First-principles data

formula, theory, remark, result
amorphous Ge₂₃.₃Si₁₀O₆₆.₇, r2SCAN+rVV10, a learned potential made the glass, ρ 3.345 g/cm3; Young modulus 53.4 GPa; average number of nearest neighbors per cation 4.04; avg. bond length 1.714 Å; energy of formation -2.08 eV per atom
amorphous Ge79Zr12Ti9 oxide, r2SCAN+rVV10, a learned potential made the glass, ρ 3.790 g/cm3; Young modulus 46.2 GPa; average number of nearest neighbors per cation 4.35; avg. bond length 1.812 Å; energy of formation -2.08 eV per atom
amorphous Zn40In33Sn17Zr10 oxide, r2SCAN+rVV10, a learned potential made the glass, ρ 6.242 g/cm3; Young modulus 110 GPa; average number of nearest neighbors per cation 5.21; avg. bond length 2.087 Å; energy of formation -1.93 eV per atom
"amorphous gallium-arsenic-tellurium (18 at.% Ga, 6 at.% As and 76 at.% Te)", r2SCAN+rVV10, a learned potential made the glass, ρ 5.493 g/cm3; Young modulus 21.3 GPa; average coordination number Z 2.70; avg. bond length 2.715 Å; energy of formation -0.0717 eV per atom
"iron-cobalt-phosphorus glass (58 at.% Fe, 20 at.% Co and 22 at.% P)", r²SCAN, a learned potential made the glass, ρ 7.318 g/cm3; average coordination number Z 12.3; avg. bond length 2.540 Å; energy of formation -0.149 eV per atom
amorphous Bi₂₀.₇Ta₆.₈Ti₁.₈Te₆.₄O₆₄.₃, r2SCAN+rVV10, a learned potential made the glass, ρ 7.810 g/cm3; Young modulus 56.5 GPa; average number of nearest neighbors per cation 5.40; avg. bond length 2.188 Å; energy of formation -1.83 eV per atom
"amorphous arsenic-tellurium-selenium (40 at.% As, 31 at.% Te and 29 at.% Se)", r2SCAN+rVV10, a learned potential made the glass, ρ 4.986 g/cm3; Young modulus 17.5 GPa; average coordination number Z 2.41; avg. bond length 2.545 Å; energy of formation 0.0434 eV per atom
"amorphous indium-germanium-tellurium-selenium (13 at.% In, 22 at.% Ge, 42 at.% Te and 23 at.% Se)", r2SCAN+rVV10, a learned potential made the glass, ρ 5.364 g/cm3; Young modulus 24.7 GPa; average coordination number Z 3.01; avg. bond length 2.677 Å; energy of formation -0.153 eV per atom